First-principles data

With PET-OMAD-S (machine-learned potential), we obtain for Sn₄ZnTe₅ in I4/mmm a formation energy of -0.25 eV per atom. Calculations on a nanosheet of GeBi₂Te₄ with optB88-vdW yield a formation energy of -0.13 eV per atom. Calculations on SrPbZr₂O₆ in Pmm2 with rSCAN (remark: doubtful: it includes the strain energy of another functional's geometry) yield a formation energy of -3.19 eV per atom. With PET-OMAD-S (machine-learned potential), we obtain for a nanosheet of AsSc₃SeTe₅ a formation energy of -0.87 eV per atom.